DFT results

At the HSE06 level, MnSnVCl$_{6}$ (P$\bar{3}$1c, no. 163) shows a theoretical band gap of 3.26 eV.
According to r2SCAN+U, AgCoF$_{4}$ (Cmmm, no. 65) has a Neel temperature of 50 K, a mean field temperature of 70 K, a Curie Weiss temperature of 7.9 K, a magnon bandwidth of 14 meV and a fastest magnon speed of 2.6 km/s.
According to r2SCAN+rVV10, Y8P3Te4S (R-3m) has an interband ε2 (0.5 eV) of 20, an interband ε2 (0.75 eV) of 17, an interband ε2 (1 eV) of 5.4, an interband ε2 (1.25 eV) of 2.6, an interband ε2 (1.5 eV) of 2.1 and an interband ε2 (2 eV) of 8.3.
At the r2SCAN+rVV10 level, Rb3Tl3As2 (Cmcm) shows a resistivity times mean free path along worst axis of 185 ×10⁻¹⁶ Ω m².
According to r2SCAN+rVV10, Y$_{4}$AsTe$_{2}$S (P2/m, no. 10) has a mean interband ε2 from 800 to 2500 nm of 16.
At the r2SCAN+rVV10 level, AgZr$_{4}$Se$_{8}$ (R$\bar{3}$m, no. 166) shows a plasma frequency of 2.19 eV, a rms Fermi velocity of 3.47 ×10⁵ m/s, a resistivity times mean free path of 36.8 ×10⁻¹⁶ Ω m², a lowest plasma frequency of 0.91 eV, a highest plasma frequency of 2.61 eV and a resistivity times mean free path along best axis of 26.3 ×10⁻¹⁶ Ω m².
At the r2SCAN+rVV10 level, RbAcMgSe3 (P21/m) shows a mean Bader basin volume (Rb) of 29.6 Å³, a mean Bader basin volume (Mg) of 6.6 Å³, a mean Bader basin volume (Ac) of 26.3 Å³ and a mean Bader basin volume (Se) of 45.4 Å³.
At the r2SCAN+U level, YNiF6 (P-1) shows an elastic constant (C45) of -11.1 GPa, an elastic constant (C46) of 23.3 GPa and an elastic constant (C56) of -19.4 GPa.
According to r2SCAN+rVV10, PbPtH$_{2}$F$_{8}$ (C2/m, no. 12) has an energy above hull of 77 meV/atom, a cohesive energy of 3.58 eV/atom, a density of 6.07 g/cm³ and a formation energy with spin-orbit coupling of -1.814 eV/atom.
At the r2SCAN+rVV10 level, Sr$_{2}$In$_{3}$Bi$_{2}$ (C2/m, no. 12) shows an electrons per atom (filled shells, In 5s) of 1.4, a band centre from the Fermi level (filled shells, In 5s) of -5.34 eV, an electrons per atom (filled shells, In 5p) of 2.2, an electrons per atom (filled shells, Bi 6s) of 1.8, a band centre from the Fermi level (filled shells, Bi 6s) of -11.02 eV and an electrons per atom (filled shells, Bi 6p) of 3.8.
According to r2SCAN+rVV10 shifted to the HSE06 gap, (NH$_{4}$)$_{2}$ReI$_{6}$ (P4/mnc, no. 128) has a refractive index at 589 nm (across c) of 2.63 and a refractive index at 589 nm (along c) of 2.49.
At the r²SCAN level, Rh$_{2}$IrZn (Cm, no. 8) shows a states at the Fermi level of 0.97 per eV per atom.
According to r²SCAN, V$_{2}$CuZn (Pmma, no. 51) has an electrons per atom (filled shells, V 3d) of 4.0, a band centre from the Fermi level (filled shells, V 3d) of -1.55 eV, an electrons per atom (filled shells, Cu 3d) of 9.8, a band centre from the Fermi level (filled shells, Cu 3d) of -3.32 eV, an electrons per atom (filled shells, Zn 3d) of 10 and a band centre from the Fermi level (filled shells, Zn 3d) of -7.51 eV.
At the r2SCAN+rVV10 level, BaCa$_{2}$SbAs (P4mm, no. 99) shows a hole mass (in the ab plane) of 1.5 m_e and a hole mass (along c) of 1.9 m_e.
According to r²SCAN, AgTe2F9 (P-1) has an energy of formation of -2.08 eV/atom.
At the r²SCAN level, NaCaF3 (Pnma) shows an electron density of states mass of 0.58 m_e, an effective density of conduction states at 300 K of 1.1e+19 per cm³, a distance to the next conduction band of 2.02 eV, a hole mass of 9.1 m_e, a hole density of states mass of 11 m_e and an effective density of valence states at 300 K of 8.6e+20 per cm³.
According to r²SCAN, Sr2AuGa7 (P4mm) has a states at the Fermi level per eV per atom of its element (Sr 4d) of 0.23, a states at the Fermi level per eV per atom of its element (Au 5d) of 0.086, a states at the Fermi level per eV per atom of its element (Ga 4s) of 0.047 and a states at the Fermi level per eV per atom of its element (Ga 4p) of 0.26.
According to r²SCAN, Tl$_{2}$AgCu$_{2}$F$_{7}$ (I4/mmm, no. 139) has a volume of 14.8 Å³/atom.
According to r2SCAN+U+rVV10, Mn$_{2}$VO$_{9}$ (P2$_{1}$, no. 4) has a theoretical least direct gap of 0.91 eV.
At the r²SCAN level, ScCuGe (Pnma, no. 62) shows a mean interband ε2 from 800 to 2500 nm of 25.
According to r²SCAN, Zr$_{2}$Zn$_{3}$Ga$_{3}$ (Pmmm, no. 47) has an interband ε2 (0.5 eV) of 13, an interband ε2 (0.75 eV) of 12, an interband ε2 (1 eV) of 11, an interband ε2 (1.25 eV) of 11, an interband ε2 (1.5 eV) of 14 and an interband ε2 (2 eV) of 19.
At the r2SCAN+rVV10 level, BaInAlTe$_{4}$ (P4/nbm, no. 125) shows a gap slope with pressure of -10.0 meV/GPa, a theoretical gap slope with log volume of 0.24 eV, a theoretical least direct gap slope with log volume of -0.03 eV and a hydrostatic bulk modulus of 24.0 GPa.
At the r²SCAN level, Ni$_{4}$RhPt$_{4}$ (I4/mmm, no. 139) shows a net moment of 0.71 μB/atom.
According to r2SCAN+rVV10, BaLa5Sb6 (C2/m) has a mean Bader basin volume (Ba) of 28.0 Å³, a mean Bader basin volume (La) of 24.9 Å³ and a mean Bader basin volume (Sb) of 46.6 Å³.
At the r²SCAN level, Ag$_{2}$NiCr$_{2}$S$_{6}$ (C2/m, no. 12) shows a shear modulus of 17.6 GPa, a Young's modulus of 47.2 GPa, a Poisson ratio of 0.34, a density of 4.41 g/cm³, a hydrostatic bulk modulus of 34.2 GPa and a universal anisotropy index of 22.
According to r²SCAN, Ta2W2Ru (I4/mmm) has a field gradient Vzz (Ru) of -4.34 ×10²¹ V/m², a field gradient's asymmetry (Ru) of 0.00, a quadrupole coupling size (Ru) of 48.3 MHz and a highest NQR line (Ru) of 14.5 MHz.
According to r²SCAN, Pd$_{5}$Au$_{2}$Bi (I4/mmm, no. 139) has a volume of 16.6 Å³/atom.
At the r2SCAN+rVV10 level, Na$_{2}$PuSbSe$_{4}$ (P2/m, no. 10) shows a field gradient Vzz (Sb) of 2.15 ×10²¹ V/m², a field gradient's asymmetry (Sb) of 0.98, a quadrupole coupling size (Sb) of 28.2 MHz and a highest NQR line (Sb) of 7.49 MHz.
At the r2SCAN+rVV10 level, Cs$_{2}$BaPb$_{2}$Se$_{4}$ (C2/m, no. 12) shows a mean Bader charge (Cs) of 0.79 e, a mean Bader charge (Ba) of 1.42 e, a mean Bader charge (Pb) of 0.66 e and a mean Bader charge (Se) of -1.08 e.
According to r²SCAN, TaPd$_{6}$Pt (I4/mmm, no. 139) has a mean Bader basin volume (Ta) of 12.2 Å³, a mean Bader basin volume (Pd) of 15.3 Å³ and a mean Bader basin volume (Pt) of 17.2 Å³.
At the r²SCAN level, Ti5MnIr6 (Immm) shows a nearest neighbours (Ti–Ir) of 2.60 Å and a nearest neighbours (Mn–Ir) of 2.76 Å.
At the r²SCAN level, LaPd$_{4}$CuSb$_{2}$ (R$\bar{3}$m, no. 166) shows a mean Bader basin volume (La) of 22.5 Å³, a mean Bader basin volume (Pd) of 19.2 Å³, a mean Bader basin volume (Cu) of 11.4 Å³ and a mean Bader basin volume (Sb) of 21.6 Å³.